First-principles data

r2SCAN+rVV10 predicts that cubic BaSe (100) on top of trigonal GeO2 (10-11) has a shortest distance across of 2.33 Å.